{"compound": "Pb2Sn2HgS5", "space_group": "Cm, #8", "system": "Cm order with 38% unlike pairs", "method": "r2SCAN", "energy per atom referenced to the Cm-ordered phase with 14% unlike pairs [meV per atom]": 0.568}